First-principles data

amorphous In-Ga-Zn oxide (In:Ga:Zn = 2:3:1), In atom (bonded to 6 O; 3.44 Å from the defect) at an O vacancy with one H 5.5 Å away (charge +1; as H on metal; the missing O was bonded to 1 In and 2 Ga; the metals nearest to the vacant site are Ga at 1.8 Å, Ga at 2.1 Å, In at 2.3 Å, Ga at 2.8 Å and Ga at 3.3 Å) / r²SCAN (remark: such values missed their lab check, which had only other elements; a learned potential made the glass) / ¹¹⁵In C_Q: -298 MHz / quadrupole asymmetry parameter η: 0.69
amorphous In-Ga-Zn oxide (In:Ga:Zn = 3:2:1), In atom (bonded to 6 O at 2.06 to 2.21 Å), defect-free, quenched sample 7 / HSE06 on r2SCAN geometries (remark: such values missed their lab check, which had only other elements; a learned potential made the glass) / ¹¹⁵In C_Q: 144 MHz
amorphous oxide of In and Zn in the atomic ratio 5:1, In atom (bonded to 5 O at 2.05 to 2.42 Å), quenched, defect-free, sample ID 7 / HSE06 on r2SCAN geometries (remark: such values missed their lab check, which had only other elements; a learned potential made the glass) / ¹¹⁵In C_Q: -244 MHz
a-In–Ga–Zn–O with cation ratio In:Ga:Zn = 3:1:1, In atom (bonded to 6 O; 3.57 Å from the defect) at an O vacancy (charge 0; the missing O was bonded to 1 In and 2 Ga; nearest metals In at 1.4 Å, Ga at 1.8 Å, Ga at 2.3 Å, In at 3.5 Å and In at 3.5 Å) / HSE06 on r2SCAN geometries (remark: such values missed their lab check, which had only other elements; a learned potential made the glass; it may ionize in a larger cell) / ¹¹⁵In C_Q: 180 MHz
amorphous In-Ga-Zn oxide (In:Ga:Zn = 5:1:6), In atom (with a share of the trapped electrons; neighbours O at 2.10, 2.14 and 2.22 Å; nearest metal In at 2.98 Å; 3.08 Å from the defect) at interstitial H (charge -1; as a hydroxyl; nearest metals In at 2.6 Å, In at 2.6 Å, In at 2.6 Å, Ga at 2.7 Å and Zn at 2.9 Å) / LAK on r2SCAN geometries (remark: such values missed their lab check, which had only other elements; a learned potential made the glass; it may ionize in a larger cell; metals trap two of the electrons, and in HSE06 such forms are almost never as stable as charge +1; includes a lasting rearrangement of the glass; the sign means little, as η is near 1) / ¹¹⁵In C_Q: 234 MHz / quadrupole asymmetry parameter η: 0.93
amorphous oxide of In and Ga in the atomic ratio 3:1, In atom (bonded to 5 O; 2.90 Å from the defect) at interstitial H (charge +1; as a hydroxyl; nearest metals In at 2.4 Å, In at 2.4 Å, In at 2.8 Å, In at 2.9 Å and In at 2.9 Å) / LAK on r2SCAN geometries (remark: such values missed their lab check, which had only other elements; a learned potential made the glass) / ¹¹⁵In C_Q: -97 MHz
amorphous In-Ga oxide (In:Ga = 1:2), In atom (bonded to 5 O; 3.84 Å from the defect) at an O vacancy (charge +2; the missing O was bonded to 1 In and 2 Ga; nearest metals In at 2.1 Å, Ga at 2.2 Å, Ga at 2.4 Å, Ga at 3.0 Å and Ga at 3.7 Å) / HSE06 on r2SCAN geometries (remark: such values missed their lab check, which had only other elements; a learned potential made the glass; includes a lasting rearrangement of the glass) / ¹¹⁵In C_Q: 194 MHz
amorphous In-Ga-Zn oxide (In:Ga:Zn = 2:1:3), In atom (bonded to 5 O at 2.09 to 2.32 Å), defect-free, quenched sample 3 / r²SCAN (remark: such values missed their lab check, which had only other elements; a learned potential made the glass) / ¹¹⁵In C_Q: -169 MHz / quadrupole asymmetry parameter η: 0.13
amorphous In-Ga oxide (In:Ga = 2:1), In atom (with a share of the trapped electrons; neighbours O at 2.05, 2.20, 2.28 and 2.52 Å; nearest metal In at 2.97 Å; 1.61 Å from the defect) at an O vacancy with one H 4.1 Å away (charge -1; as H on metal; the missing O was bonded to 1 In and 2 Ga; the metals nearest to the vacant site are In at 1.6 Å, In at 1.6 Å, In at 2.9 Å, In at 3.2 Å and Ga at 3.5 Å) / r²SCAN (remark: such values missed their lab check, which had only other elements; a learned potential made the glass; metals trap two of the electrons, and in HSE06 such forms are almost never as stable as charge +1) / ¹¹⁵In C_Q: -415 MHz / quadrupole asymmetry parameter η: 0.51
amorphous oxide of In and Zn in the atomic ratio 1:2, In atom (bonded to 5 O; 3.25 Å from the defect) at an O vacancy holding one H (charge +1; as H on metal; the missing O was bonded to 2 In and 1 Zn; nearest metals Zn at 1.8 Å, In at 2.0 Å, In at 2.3 Å, In at 3.2 Å and Zn at 3.5 Å) / r²SCAN (remark: such values missed their lab check, which had only other elements; a learned potential made the glass) / ¹¹⁵In C_Q: 144 MHz / quadrupole asymmetry parameter η: 0.58
amorphous In-Ga-Zn oxide (In:Ga:Zn = 10:1:1), In atom (bonded to 6 O; 2.60 Å from the defect) at interstitial H (charge +1; as a hydroxyl; nearest metals In at 2.5 Å, In at 2.6 Å, In at 2.6 Å, In at 2.7 Å and In at 3.2 Å) / HSE06 on r2SCAN geometries (remark: such values missed their lab check, which had only other elements; a learned potential made the glass; the sign means little, as η is near 1) / ¹¹⁵In C_Q: 73 MHz
a-In–Ga–Zn–O with cation ratio In:Ga:Zn = 4:1:1, In atom (bonded to 5 O at 2.07 to 2.54 Å), quenched, defect-free, sample ID 6 / r²SCAN (remark: such values missed their lab check, which had only other elements; a learned potential made the glass) / ¹¹⁵In C_Q: -173 MHz / quadrupole asymmetry parameter η: 0.85